Relaxed structures from a DFT study of interstitial Li at the Si core of the basal 90° Shockley partial in SiC (P63mc)

They can include metastable forms and reference structures, such as a clean host or a free molecule. Learned potentials proposed many of the starting structures, and made any amorphous part.

The defect in the dipole's cell (C448LiSi448, charge -3, net moment 2 μB), relaxed in r2SCAN:
897
Lattice="19.5304 -20.1947 -1.4829 17.7455 20.1947 1.5496 0 0 12.3107" pbc="T T T"
C 7.016 -2.98 -0.082
Si 5.338 -2.251 -0.091
C 19.112 -17.971 0.004
Si 20.909 -17.348 -0.008
C 20.987 -15.451 0.007
C 15.69 -15.428 0.022
Si 17.465 -14.807 0.018
Si 22.781 -14.829 0.006
C 17.5 -12.91 0.027
C 22.816 -12.921 0.025
Si 15.737 -12.278 0.031
Si 21.043 -12.286 0.026
Si 26.389 -12.311 0.043
C 10.428 -10.42 0.031
C 15.737 -10.398 0.04
C 21.053 -10.39 0.038
C 26.4 -10.392 0.046
Si 13.962 -9.783 0.041
Si 19.273 -9.76 0.041
Si 24.621 -9.741 0.042
C 8.648 -7.955 0.007
C 24.617 -7.826 0.049
Si 10.42 -7.36 0.038
Si 26.402 -7.164 0.05
C 31.821 -5.319 0.046
Si 6.938 -4.852 -0.03
Si 28.183 -4.55 0.048
C 33.756 -2.821 0.031
C 28.176 -2.581 0.043
Si 31.983 -2.162 0.027
C 13.941 -7.903 0.052
C 19.25 -7.864 0.052
C 29.975 -7.821 0.054
Si 15.696 -7.261 0.057
Si 21.023 -7.227 0.052
C 10.413 -5.511 0.059
C 15.643 -5.377 0.073
C 20.965 -5.339 0.06
C 26.386 -5.248 0.052
Si 12.139 -4.821 0.078
Si 17.391 -4.728 0.07
Si 22.738 -4.685 0.056
C 12.085 -2.937 0.119
C 17.272 -2.837 0.082
C 22.609 -2.798 0.059
Si 10.322 -2.406 0.147
Si 15.479 -2.219 0.101
Si 20.788 -2.183 0.067
Si 26.2 -2.042 0.052
C 15.249 -0.335 0.124
C 20.545 -0.303 0.069
C 25.754 -0.221 0.057
Si 18.754 0.32 0.082
Si 13.424 0.276 0.178
C 9.906 -0.575 0.435
C 8.308 -0.556 1.104
Si 7.893 -2.386 1.443
C 2.938 -0.318 1.44
Si 4.765 0.294 1.385
C 4.943 2.185 1.446
Si 6.784 2.763 1.445
Si 18.25 -17.336 1.546
C 23.66 -15.47 1.541
Si 20.113 -14.814 1.55
Si 7.768 -7.353 1.54
C 7.782 -5.497 1.523
C 4.443 -2.878 1.46
Si 2.721 -2.212 1.47
Si 36.699 0.331 1.548
C 6.821 4.676 1.496
Si 10.429 10.445 1.543
C 15.803 12.306 1.538
C 21.102 12.281 1.538
Si 17.587 12.93 1.535
Si 22.874 12.885 1.538
Si 12.244 12.978 1.537
C 17.651 14.821 1.521
C 22.912 14.761 1.518
Si 14.107 15.481 1.524
Si 19.441 15.451 1.513
C 19.565 17.347 1.488
Si 17.821 17.995 1.499
C 18.332 -15.442 1.554
Si 14.837 -14.777 1.564
C 14.859 -12.894 1.569
C 20.153 -12.913 1.563
C 25.489 -12.943 1.575
Si 13.09 -12.278 1.571
Si 18.384 -12.285 1.567
Si 23.714 -12.293 1.568
C 13.088 -10.409 1.577
C 18.389 -10.395 1.578
C 23.726 -10.387 1.578
Si 11.312 -9.812 1.573
Si 16.614 -9.766 1.581
Si 21.944 -9.752 1.579
Si 27.292 -9.738 1.588
C 11.302 -7.949 1.578
C 16.588 -7.877 1.593
C 21.928 -7.85 1.589
C 27.298 -7.813 1.589
Si 13.053 -7.301 1.592
Si 18.352 -7.242 1.594
Si 23.709 -7.201 1.588
Si 29.081 -7.157 1.591
C 13.018 -5.428 1.613
C 18.292 -5.356 1.605
C 23.664 -5.308 1.594
C 29.097 -5.227 1.588
Si 9.543 -4.918 1.599
Si 14.751 -4.753 1.616
Si 20.053 -4.711 1.601
Si 30.93 -4.654 1.585
Si 25.446 -4.63 1.592
C 14.65 -2.862 1.64
C 19.926 -2.821 1.608
C 31.017 -2.76 1.578
C 25.339 -2.744 1.593
Si 18.122 -2.201 1.62
Si 34.682 -2.19 1.567
Si 23.478 -2.144 1.597
Si 29.214 -2.025 1.581
C 17.903 -0.317 1.627
C 23.164 -0.278 1.599
C 34.905 -0.295 1.561
C 29.68 -0.194 1.573
Si 21.392 0.334 1.606
Si 31.496 0.293 1.57
Si 26.642 0.491 1.595
Li 29.791 1.666 1.575
C 10.51 2.084 1.642
C 15.931 2.201 1.625
C 21.232 2.23 1.598
C 31.593 2.263 1.572
C 26.395 2.378 1.585
Si 12.3 2.766 1.633
Si 17.694 2.835 1.609
Si 22.978 2.868 1.59
Si 33.363 2.873 1.567
Si 28.084 3.054 1.578
C 12.236 4.671 1.593
C 17.61 4.726 1.589
C 22.913 4.759 1.581
C 28.166 4.888 1.577
Si 8.627 5.285 1.556
Si 14.018 5.329 1.589
Si 19.377 5.361 1.582
Si 24.662 5.418 1.579
Si 29.943 5.444 1.576
C 8.636 7.221 1.551
C 13.99 7.239 1.57
C 19.337 7.256 1.57
C 24.64 7.296 1.573
C 29.953 7.316 1.58
Si 12.202 7.865 1.564
Si 17.558 7.877 1.568
Si 22.868 7.887 1.569
Si 28.175 7.913 1.579
C 12.206 9.779 1.55
C 17.551 9.769 1.554
C 22.856 9.763 1.559
Si 15.777 10.406 1.551
Si 21.09 10.393 1.553
Si 26.396 10.375 1.567
C 9.56 -3.088 1.658
Si 12.867 -2.261 1.666
C 12.578 -0.38 1.744
Si 16.099 0.307 1.652
Si 10.705 0.183 1.879
Si 7.489 0.211 2.753
C 5.619 -0.36 2.897
Si 6.938 -4.852 3.048
C 7.016 -2.98 2.996
Si 5.338 -2.251 2.986
Si 2.081 0.322 2.989
C 7.689 2.106 2.974
C 2.247 2.213 3.008
Si 4.059 2.827 2.993
Si 5.931 5.333 3.037
Si 22.075 15.421 3.049
C 16.91 17.359 3.043
C 19.112 -17.97 3.082
Si 20.909 -17.348 3.069
C 20.988 -15.451 3.085
C 15.694 -15.426 3.1
Si 17.466 -14.805 3.097
Si 22.781 -14.829 3.084
C 17.501 -12.909 3.105
C 22.816 -12.92 3.102
Si 15.737 -12.279 3.11
Si 21.044 -12.286 3.104
Si 26.389 -12.311 3.12
C 10.428 -10.419 3.109
C 15.737 -10.398 3.118
C 21.053 -10.39 3.116
C 26.4 -10.392 3.124
Si 13.962 -9.783 3.119
Si 19.273 -9.76 3.119
Si 24.621 -9.741 3.12
C 8.648 -7.955 3.084
C 13.941 -7.903 3.129
C 19.25 -7.864 3.13
C 24.617 -7.826 3.126
C 29.975 -7.821 3.131
Si 10.42 -7.36 3.116
Si 15.696 -7.261 3.134
Si 21.023 -7.227 3.129
Si 26.402 -7.163 3.128
C 10.413 -5.511 3.136
C 20.965 -5.339 3.137
C 31.821 -5.32 3.124
C 26.386 -5.248 3.129
Si 17.391 -4.728 3.148
Si 22.738 -4.685 3.134
Si 28.183 -4.55 3.127
C 22.609 -2.798 3.138
C 33.757 -2.821 3.11
C 28.177 -2.582 3.124
Si 20.788 -2.183 3.145
Si 31.983 -2.162 3.123
Si 26.2 -2.043 3.131
C 20.545 -0.303 3.148
C 32.292 -0.282 3.126
C 25.756 -0.221 3.135
Si 34.065 0.34 3.108
Si 24.01 0.358 3.136
C 18.593 2.215 3.148
C 34.213 2.235 3.104
C 23.842 2.257 3.131
C 28.999 2.399 3.113
Si 9.541 2.691 3.135
Si 20.349 2.847 3.137
Si 25.555 2.945 3.131
C 9.529 4.627 3.112
C 14.933 4.71 3.132
C 20.269 4.737 3.123
C 25.538 4.823 3.12
C 30.816 4.826 3.118
Si 11.318 5.296 3.123
Si 16.707 5.351 3.125
Si 22.029 5.375 3.119
Si 27.29 5.463 3.126
C 11.309 7.221 3.104
C 16.669 7.251 3.109
C 21.993 7.265 3.109
C 27.291 7.327 3.119
Si 9.529 7.868 3.09
Si 14.883 7.871 3.106
Si 20.219 7.879 3.107
Si 25.516 7.905 3.113
C 9.537 9.791 3.081
C 14.882 9.77 3.092
C 20.207 9.765 3.094
C 25.51 9.77 3.106
Si 13.105 10.418 3.088
Si 18.439 10.401 3.091
Si 23.738 10.381 3.097
C 13.13 12.327 3.077
C 18.46 12.296 3.076
C 23.74 12.256 3.081
Si 14.923 12.942 3.076
Si 20.237 12.916 3.074
C 14.985 14.835 3.065
C 20.294 14.804 3.056
Si 16.785 15.463 3.058
C 15.643 -5.377 3.151
Si 12.139 -4.821 3.155
C 12.085 -2.937 3.197
C 17.272 -2.837 3.16
Si 10.322 -2.406 3.224
Si 15.479 -2.219 3.179
C 15.249 -0.335 3.202
Si 18.755 0.32 3.161
Si 28.719 0.467 3.184
C 13.242 2.169 3.183
Si 15.014 2.816 3.162
Si 30.78 2.964 3.162
Si 13.424 0.276 3.256
C 9.906 -0.575 3.512
C 8.309 -0.556 4.182
C 4.444 -2.878 4.537
Si 7.893 -2.386 4.521
Si 2.721 -2.212 4.547
C 2.938 -0.318 4.518
Si 4.765 0.294 4.463
C 4.943 2.185 4.523
Si 6.784 2.763 4.522
Si 18.252 -17.335 4.625
C 23.66 -15.47 4.618
C 18.334 -15.442 4.632
Si 14.832 -14.782 4.641
Si 20.113 -14.813 4.628
C 14.859 -12.895 4.646
C 20.153 -12.913 4.64
Si 13.09 -12.278 4.649
Si 18.385 -12.285 4.645
Si 23.714 -12.293 4.645
Si 7.768 -7.353 4.617
C 7.782 -5.497 4.601
Si 34.683 -2.188 4.647
C 34.909 -0.295 4.643
Si 36.7 0.331 4.627
Si 33.369 2.876 4.65
C 6.821 4.676 4.573
Si 8.627 5.285 4.634
C 8.636 7.221 4.628
C 13.99 7.239 4.648
C 19.337 7.256 4.647
Si 12.202 7.865 4.642
Si 17.558 7.877 4.646
Si 22.868 7.887 4.647
C 12.206 9.779 4.628
C 17.551 9.769 4.632
C 22.856 9.763 4.637
Si 10.429 10.445 4.62
Si 15.777 10.406 4.629
Si 21.09 10.393 4.631
Si 26.396 10.375 4.645
C 15.803 12.306 4.617
C 21.102 12.281 4.616
Si 17.587 12.93 4.613
Si 22.874 12.885 4.616
Si 12.244 12.978 4.615
C 17.651 14.821 4.599
C 22.912 14.761 4.596
Si 14.107 15.481 4.603
Si 19.441 15.451 4.591
C 19.565 17.347 4.566
Si 17.821 17.994 4.577
C 18.021 19.89 4.565
C 25.489 -12.943 4.653
C 13.088 -10.409 4.655
C 18.389 -10.395 4.656
C 23.726 -10.387 4.656
Si 11.312 -9.812 4.651
Si 16.614 -9.767 4.659
Si 21.944 -9.752 4.657
Si 27.292 -9.739 4.666
C 11.302 -7.949 4.656
C 16.588 -7.877 4.671
C 21.928 -7.85 4.666
C 27.298 -7.813 4.666
Si 13.053 -7.301 4.67
Si 18.352 -7.243 4.671
Si 23.709 -7.202 4.666
Si 29.081 -7.158 4.669
C 13.018 -5.428 4.69
C 18.292 -5.356 4.683
C 23.664 -5.309 4.671
C 29.097 -5.229 4.666
Si 9.544 -4.918 4.677
Si 14.751 -4.753 4.694
Si 20.053 -4.711 4.679
Si 30.93 -4.656 4.664
Si 25.446 -4.63 4.67
C 9.56 -3.088 4.736
C 14.65 -2.862 4.717
C 19.926 -2.822 4.685
C 31.016 -2.766 4.659
C 25.34 -2.744 4.671
Si 12.867 -2.261 4.744
Si 18.122 -2.201 4.698
Si 23.48 -2.145 4.676
Si 29.217 -2.028 4.667
C 17.903 -0.317 4.705
C 23.168 -0.278 4.678
C 29.678 -0.196 4.669
Si 16.099 0.307 4.73
Si 21.395 0.334 4.685
Si 31.425 0.372 4.654
Si 26.644 0.499 4.671
C 10.51 2.084 4.719
C 15.931 2.201 4.703
C 21.232 2.229 4.677
C 31.602 2.272 4.662
C 26.421 2.381 4.662
Si 12.3 2.766 4.711
Si 17.694 2.835 4.687
Si 22.979 2.867 4.671
Si 28.155 2.997 4.663
C 12.236 4.671 4.67
C 17.61 4.726 4.667
C 22.913 4.758 4.66
C 28.176 4.862 4.654
Si 14.018 5.329 4.667
Si 19.377 5.361 4.66
Si 24.662 5.417 4.659
Si 29.941 5.446 4.662
C 24.64 7.295 4.652
C 29.953 7.319 4.659
Si 28.176 7.915 4.659
C 12.578 -0.38 4.822
Si 10.705 0.183 4.956
Si 7.489 0.211 5.83
C 5.619 -0.36 5.974
Si 20.909 -17.348 6.147
Si 6.938 -4.852 6.126
C 7.016 -2.98 6.074
Si 5.338 -2.251 6.064
Si 2.081 0.322 6.068
C 7.689 2.106 6.052
C 2.248 2.213 6.086
Si 4.059 2.827 6.071
Si 5.931 5.333 6.114
C 14.984 14.836 6.143
C 20.295 14.804 6.133
Si 22.075 15.421 6.127
Si 16.785 15.463 6.136
C 16.91 17.359 6.121
C 19.114 -17.97 6.159
C 20.988 -15.451 6.163
C 15.694 -15.426 6.177
Si 17.465 -14.805 6.173
Si 22.781 -14.829 6.161
C 17.501 -12.909 6.182
C 22.816 -12.92 6.18
Si 15.737 -12.28 6.186
Si 21.044 -12.286 6.182
Si 26.389 -12.311 6.198
C 10.428 -10.421 6.186
C 15.737 -10.398 6.196
C 21.053 -10.39 6.194
C 26.4 -10.392 6.202
Si 13.963 -9.783 6.196
Si 19.273 -9.76 6.197
Si 24.621 -9.742 6.198
C 8.648 -7.956 6.162
C 13.941 -7.903 6.207
C 19.25 -7.864 6.208
C 24.617 -7.827 6.204
C 29.975 -7.822 6.209
Si 10.42 -7.36 6.194
Si 15.696 -7.261 6.212
Si 21.023 -7.228 6.207
Si 26.402 -7.164 6.205
C 10.413 -5.511 6.214
C 15.643 -5.377 6.228
C 20.965 -5.339 6.215
C 31.82 -5.32 6.203
C 26.385 -5.25 6.207
Si 12.139 -4.821 6.233
Si 17.391 -4.728 6.225
Si 22.738 -4.686 6.212
Si 28.183 -4.552 6.205
C 17.272 -2.837 6.238
C 22.61 -2.798 6.216
C 33.753 -2.816 6.188
C 28.175 -2.589 6.202
Si 20.788 -2.184 6.223
Si 31.979 -2.145 6.194
Si 26.205 -2.045 6.208
C 20.546 -0.304 6.226
C 32.276 -0.264 6.186
C 25.773 -0.223 6.213
Si 18.755 0.32 6.239
Si 34.054 0.343 6.181
Si 24.021 0.356 6.214
Si 28.785 0.518 6.203
C 18.593 2.215 6.226
C 34.219 2.237 6.183
C 23.851 2.256 6.207
C 29.011 2.395 6.192
Si 9.541 2.691 6.213
Si 15.014 2.816 6.239
Si 20.349 2.847 6.215
Si 25.569 2.942 6.204
Si 30.759 2.93 6.198
C 9.529 4.627 6.189
C 14.932 4.71 6.21
C 20.269 4.737 6.201
C 25.541 4.821 6.197
C 30.816 4.814 6.193
Si 11.318 5.296 6.201
Si 16.706 5.351 6.203
Si 22.029 5.375 6.197
Si 27.297 5.451 6.196
C 11.31 7.221 6.182
C 16.669 7.251 6.187
C 21.993 7.265 6.187
C 27.292 7.32 6.195
Si 9.529 7.868 6.168
Si 14.883 7.871 6.184
Si 20.219 7.879 6.184
Si 25.518 7.902 6.19
C 9.537 9.791 6.159
C 14.882 9.77 6.17
C 20.207 9.765 6.172
C 25.511 9.768 6.183
Si 13.105 10.418 6.165
Si 18.439 10.401 6.169
Si 23.739 10.381 6.174
C 13.13 12.327 6.155
C 18.46 12.296 6.154
C 23.741 12.256 6.159
Si 14.922 12.943 6.154
Si 20.237 12.916 6.151
C 12.085 -2.937 6.274
Si 10.322 -2.406 6.302
Si 15.479 -2.219 6.256
C 15.248 -0.335 6.279
Si 13.424 0.276 6.333
C 13.242 2.169 6.261
C 9.906 -0.575 6.59
C 8.309 -0.555 7.26
Si 4.765 0.294 7.541
C 4.444 -2.878 7.615
Si 7.893 -2.386 7.598
Si 2.721 -2.212 7.625
C 2.939 -0.318 7.595
C 4.943 2.185 7.601
Si 6.784 2.763 7.6
C 19.565 17.347 7.644
C 18.022 19.89 7.644
Si 18.251 -17.335 7.701
C 23.66 -15.47 7.696
C 18.334 -15.442 7.709
Si 14.832 -14.782 7.717
Si 20.113 -14.813 7.705
C 14.859 -12.895 7.724
C 20.153 -12.913 7.718
C 25.489 -12.943 7.73
Si 13.09 -12.278 7.725
Si 18.385 -12.285 7.722
Si 23.714 -12.293 7.723
C 13.088 -10.409 7.732
C 18.389 -10.395 7.734
C 23.726 -10.387 7.734
Si 11.312 -9.812 7.727
Si 16.614 -9.767 7.736
Si 21.944 -9.752 7.735
Si 27.292 -9.739 7.743
C 11.302 -7.949 7.733
C 16.587 -7.877 7.748
C 21.928 -7.85 7.744
C 27.298 -7.813 7.744
Si 7.768 -7.353 7.695
Si 13.053 -7.301 7.747
Si 18.352 -7.243 7.749
Si 23.708 -7.202 7.744
Si 29.081 -7.158 7.746
C 7.782 -5.497 7.679
C 23.664 -5.309 7.749
C 29.097 -5.23 7.743
Si 30.93 -4.652 7.74
Si 25.446 -4.631 7.747
C 31.015 -2.761 7.733
C 25.341 -2.745 7.748
Si 34.682 -2.186 7.723
Si 29.217 -2.02 7.735
C 34.905 -0.294 7.716
C 29.679 -0.189 7.726
Si 36.698 0.331 7.703
Si 31.427 0.375 7.725
C 31.599 2.273 7.727
C 26.425 2.38 7.741
Si 22.983 2.866 7.745
Si 33.363 2.876 7.722
Si 28.161 2.996 7.733
C 6.821 4.676 7.651
C 12.236 4.671 7.748
C 17.609 4.726 7.744
C 22.915 4.758 7.736
C 28.177 4.862 7.733
Si 8.627 5.285 7.712
Si 14.018 5.329 7.744
Si 19.377 5.361 7.738
Si 24.665 5.416 7.734
Si 29.944 5.439 7.732
C 8.636 7.221 7.706
C 13.99 7.239 7.725
C 19.336 7.257 7.725
C 24.64 7.294 7.729
C 29.954 7.316 7.736
Si 12.202 7.865 7.719
Si 17.558 7.877 7.723
Si 22.869 7.887 7.724
Si 28.177 7.911 7.734
C 12.206 9.778 7.705
C 17.551 9.769 7.71
C 22.856 9.762 7.714
Si 10.429 10.444 7.698
Si 15.777 10.406 7.707
Si 21.09 10.393 7.709
Si 26.397 10.374 7.722
C 15.803 12.306 7.694
C 21.102 12.281 7.693
Si 17.587 12.93 7.691
Si 22.874 12.885 7.693
Si 12.244 12.978 7.693
C 17.651 14.821 7.677
C 22.912 14.761 7.673
Si 14.105 15.485 7.68
Si 19.441 15.451 7.669
Si 17.821 17.995 7.655
C 13.018 -5.428 7.768
C 18.292 -5.357 7.761
Si 9.544 -4.918 7.754
Si 14.751 -4.753 7.771
Si 20.053 -4.711 7.756
C 9.56 -3.088 7.814
C 14.65 -2.862 7.795
C 19.925 -2.822 7.763
Si 12.867 -2.261 7.822
Si 18.121 -2.201 7.775
Si 23.481 -2.145 7.753
C 17.903 -0.317 7.782
C 23.172 -0.278 7.754
Si 16.099 0.307 7.807
Si 21.397 0.334 7.761
Si 26.663 0.499 7.753
C 10.51 2.084 7.797
C 15.93 2.201 7.781
C 21.235 2.229 7.753
Si 12.3 2.766 7.789
Si 17.694 2.835 7.764
C 12.578 -0.38 7.899
Si 10.705 0.183 8.034
Si 7.489 0.211 8.908
Si 5.338 -2.251 9.142
C 5.619 -0.36 9.052
Si 2.081 0.322 9.145
C 7.689 2.106 9.13
Si 4.059 2.827 9.149
C 19.112 -17.97 9.237
Si 20.909 -17.348 9.225
C 20.988 -15.451 9.241
Si 22.781 -14.829 9.239
C 8.648 -7.955 9.24
Si 6.938 -4.852 9.203
C 7.016 -2.98 9.151
Si 28.783 0.517 9.247
C 2.248 2.213 9.164
Si 5.931 5.333 9.192
Si 9.529 7.868 9.246
C 9.537 9.791 9.236
C 14.882 9.77 9.248
C 20.207 9.765 9.25
Si 13.105 10.418 9.243
Si 18.439 10.401 9.246
C 13.13 12.326 9.233
C 18.461 12.296 9.232
C 23.741 12.256 9.237
Si 14.922 12.944 9.231
Si 20.237 12.916 9.229
C 14.984 14.837 9.22
C 20.295 14.804 9.211
Si 22.075 15.421 9.205
Si 16.784 15.464 9.214
C 16.909 17.359 9.198
C 15.694 -15.426 9.254
Si 17.466 -14.805 9.25
C 17.501 -12.909 9.26
C 22.816 -12.921 9.258
Si 15.737 -12.279 9.263
Si 21.044 -12.286 9.259
Si 26.389 -12.311 9.276
C 10.428 -10.419 9.263
C 15.737 -10.398 9.273
C 21.053 -10.39 9.271
C 26.4 -10.392 9.279
Si 13.962 -9.783 9.273
Si 19.273 -9.76 9.274
Si 24.621 -9.742 9.275
C 13.941 -7.903 9.285
C 19.25 -7.864 9.285
C 24.617 -7.827 9.282
C 29.975 -7.822 9.287
Si 10.42 -7.36 9.271
Si 15.696 -7.261 9.29
Si 21.023 -7.228 9.285
Si 26.402 -7.164 9.283
C 10.413 -5.511 9.292
C 15.643 -5.377 9.306
C 20.965 -5.339 9.293
C 31.82 -5.32 9.279
C 26.385 -5.25 9.285
Si 12.139 -4.821 9.311
Si 17.391 -4.728 9.303
Si 22.738 -4.686 9.289
Si 28.183 -4.552 9.28
C 17.272 -2.837 9.315
C 22.61 -2.799 9.292
C 33.753 -2.816 9.264
C 28.175 -2.589 9.275
Si 15.479 -2.219 9.334
Si 20.788 -2.184 9.3
Si 31.979 -2.145 9.267
Si 26.205 -2.045 9.285
C 20.546 -0.304 9.301
C 32.275 -0.264 9.263
C 25.771 -0.223 9.289
Si 18.755 0.32 9.315
Si 34.053 0.343 9.256
Si 24.02 0.357 9.292
C 13.242 2.169 9.338
C 18.593 2.215 9.303
C 34.219 2.237 9.258
C 23.851 2.256 9.284
C 29.011 2.395 9.27
Si 9.541 2.691 9.291
Si 15.014 2.816 9.317
Si 20.349 2.847 9.291
Si 25.569 2.943 9.277
Si 30.759 2.929 9.258
C 9.529 4.627 9.267
C 14.932 4.709 9.287
C 20.269 4.737 9.278
C 25.541 4.821 9.274
C 30.816 4.814 9.269
Si 11.318 5.296 9.278
Si 16.706 5.351 9.28
Si 22.029 5.375 9.273
Si 27.297 5.451 9.27
C 11.31 7.221 9.26
C 16.669 7.251 9.264
C 21.993 7.265 9.264
C 27.292 7.32 9.272
Si 14.883 7.871 9.262
Si 20.219 7.879 9.262
Si 25.518 7.902 9.267
C 25.511 9.768 9.261
Si 23.739 10.381 9.252
C 12.085 -2.937 9.352
Si 10.322 -2.406 9.38
C 15.248 -0.335 9.357
Si 13.424 0.276 9.411
C 9.906 -0.575 9.667
C 8.309 -0.555 10.337
Si 4.765 0.294 10.618
C 4.444 -2.878 10.693
Si 7.893 -2.386 10.676
Si 2.721 -2.212 10.703
C 2.938 -0.318 10.673
C 4.943 2.185 10.679
Si 6.784 2.763 10.678
C 6.821 4.676 10.729
Si 19.441 15.451 10.746
C 19.565 17.347 10.721
Si 17.821 17.995 10.732
C 18.022 19.89 10.72
Si 18.25 -17.336 10.779
C 23.66 -15.47 10.774
C 18.332 -15.442 10.787
Si 14.837 -14.777 10.794
Si 20.113 -14.814 10.783
C 14.859 -12.894 10.802
C 20.153 -12.913 10.796
C 25.489 -12.943 10.808
Si 13.09 -12.278 10.803
Si 18.384 -12.285 10.8
Si 23.714 -12.293 10.801
C 13.088 -10.409 10.81
C 18.389 -10.395 10.812
C 23.726 -10.387 10.812
Si 11.312 -9.812 10.805
Si 16.614 -9.767 10.814
Si 21.944 -9.752 10.812
Si 27.292 -9.739 10.821
C 11.302 -7.949 10.811
C 16.587 -7.877 10.826
C 21.928 -7.85 10.822
C 27.298 -7.813 10.822
Si 7.768 -7.353 10.773
Si 13.053 -7.301 10.825
Si 18.352 -7.243 10.827
Si 23.708 -7.202 10.821
Si 29.081 -7.158 10.824
C 7.782 -5.497 10.756
C 13.018 -5.428 10.846
C 18.292 -5.356 10.838
C 23.664 -5.309 10.827
C 29.096 -5.229 10.821
Si 9.544 -4.918 10.832
Si 14.751 -4.753 10.849
Si 20.053 -4.711 10.834
Si 30.93 -4.656 10.816
Si 25.446 -4.63 10.824
C 19.925 -2.821 10.84
C 31.015 -2.765 10.807
C 25.34 -2.744 10.825
Si 34.683 -2.188 10.798
Si 23.479 -2.145 10.83
Si 29.217 -2.029 10.805
C 23.167 -0.278 10.83
C 34.909 -0.295 10.79
C 29.675 -0.195 10.785
Si 21.394 0.334 10.837
Si 36.7 0.331 10.779
Si 31.423 0.372 10.797
Si 26.639 0.498 10.832
C 21.232 2.229 10.83
C 31.602 2.272 10.792
C 26.421 2.381 10.819
Si 17.694 2.835 10.841
Si 22.979 2.867 10.82
Si 33.369 2.876 10.795
Si 28.155 2.996 10.802
C 12.236 4.671 10.826
C 17.61 4.726 10.822
C 22.913 4.758 10.813
C 28.176 4.862 10.811
Si 8.627 5.285 10.789
Si 14.018 5.329 10.822
Si 19.377 5.361 10.815
Si 24.662 5.417 10.81
Si 29.941 5.445 10.802
C 8.636 7.221 10.784
C 13.99 7.239 10.803
C 19.337 7.256 10.802
C 24.64 7.295 10.806
C 29.953 7.319 10.812
Si 12.202 7.865 10.797
Si 17.558 7.877 10.801
Si 22.868 7.887 10.802
Si 28.176 7.914 10.81
C 12.207 9.778 10.783
C 17.551 9.769 10.787
C 22.856 9.763 10.792
Si 10.429 10.444 10.776
Si 15.777 10.406 10.784
Si 21.09 10.393 10.786
Si 26.396 10.375 10.8
C 15.803 12.306 10.771
C 21.102 12.281 10.771
Si 17.587 12.93 10.768
Si 22.874 12.885 10.771
Si 12.244 12.978 10.77
C 17.651 14.821 10.754
C 22.912 14.761 10.751
Si 14.105 15.485 10.758
C 9.56 -3.088 10.891
C 14.65 -2.862 10.873
Si 12.867 -2.261 10.899
Si 18.122 -2.201 10.853
C 17.903 -0.317 10.859
Si 16.099 0.307 10.885
C 10.51 2.084 10.875
C 15.931 2.201 10.858
Si 12.3 2.766 10.866
C 12.578 -0.38 10.977
Si 10.705 0.183 11.112
Si 7.489 0.211 11.986
C 5.619 -0.36 12.13
Si 2.081 0.322 12.222
C 7.689 2.106 12.207
C 2.247 2.213 12.241
Si 4.059 2.827 12.226
C 32.291 -0.282 12.323
Si 34.065 0.34 12.328
Si 28.719 0.467 12.272
C 34.213 2.235 12.336
Si 30.78 2.964 12.296
C 9.529 4.627 12.345
C 30.815 4.826 12.343
Si 5.931 5.333 12.27
Si 27.29 5.463 12.341
C 11.31 7.221 12.337
C 16.669 7.251 12.342
C 21.993 7.265 12.342
C 27.291 7.327 12.347
Si 9.529 7.868 12.323
Si 14.883 7.871 12.339
Si 20.219 7.879 12.339
Si 25.516 7.905 12.344
C 9.537 9.791 12.314
C 14.882 9.77 12.325
C 20.207 9.765 12.327
C 25.51 9.769 12.339
Si 13.105 10.418 12.321
Si 18.439 10.401 12.324
Si 23.738 10.381 12.329
C 13.13 12.327 12.31
C 18.46 12.296 12.309
C 23.74 12.256 12.314
Si 14.922 12.943 12.308
Si 20.237 12.916 12.306
C 14.984 14.836 12.297
C 20.295 14.804 12.288
Si 22.075 15.421 12.282
Si 16.785 15.463 12.291
C 16.91 17.359 12.275
Si 24.009 0.358 12.369
C 13.242 2.169 12.416
C 18.593 2.215 12.381
C 23.842 2.257 12.36
C 28.998 2.399 12.35
Si 9.541 2.691 12.369
Si 15.014 2.816 12.395
Si 20.349 2.847 12.369
Si 25.555 2.945 12.35
C 14.933 4.71 12.365
C 20.269 4.737 12.356
C 25.538 4.823 12.35
Si 11.318 5.296 12.356
Si 16.707 5.351 12.358
Si 22.029 5.375 12.351
C 18.021 19.89 13.798
